Computed values

Crystal, Symmetry, Functional, Calculated energy gap [eV]
monoclinic HfLi3Mn2Se6, C2/m, r2SCAN, 0.00
VP4O12, Pbcn, r2SCAN+U, 1.31
trigonal Ba6I14Li3, P3, r2SCAN+rVV10, 0.00
monoclinic CCoFe2Ga, C2/m, r2SCAN, 0.00